| Formula | Symmetry | Method | Remark | Mixing energy relative to V3S4 and Fe3S4 in the P63/m structure [meV per atom] |
|---|---|---|---|---|
| VFe2S4 | Pm | PET-OMat-S (machine-learned potential) | doubtful: the cell and its end members may not have kept one structure | -12.06 |